First-principles data

| compound | case | theory | remark | result |
|---|---|---|---|---|
| gaseous Zn(dmae) | name: (2-dimethylaminoethoxo)zinc | binary-encounter-Bethe (BEB) theory on Hartree-Fock orbitals with an ωB97M-V threshold | this method missed its lab check | peak total electron-impact ionization cross section 16.4 Å² |
| 4H-SiC | P–Mg complex (P_Si–Mg_Si), in its lowest form at each charge | DFT (r2SCAN) | not checked against measurements | transition level above valence band (0/-1) 0.57 eV; pressure coefficient of the transition level's height above the valence band (0/-1) 1 meV/GPa; pressure coefficient of the transition level's depth below the conduction band (0/-1) 1 meV/GPa |
| hexagonal GaN | Mg–Al complex (Mg_Ga–Al_Ga), charge -1, atom: N with 1 Al at 1.85 Å, 2 Ga at 1.91 to 1.92 Å and 1 Mg at 2.04 Å, 1.9 Å from the defect | HSE06 ΔSCF on r²SCAN geometries | such values missed their lab check | core-level N 1s binding-energy shift (relative to the perfect crystal) -1.16 eV |
| Si_Al defect near the interface between amorphous Al₂O₃ and the amorphous InGa₃Zn₂O₈ beneath it | 5.0 Å into the amorphous Al2O3 from interface 2, at a site bonded to 5 O, Fermi level at the VBM of amorphous InGa3Zn2O8, against Si and fcc Al | DFT (r2SCAN) | one site in one model; not checked against measurements | formation energy (charge +1) -0.25 eV |